| Crystal | Space group | Functional | Lowest direct exciton binding energy [eV] | n_BSE(589 nm) |
|---|---|---|---|---|
| SrMgS2O8 | R-3, no. 148 | HSE06+BSE | 1.136 | 1.695 |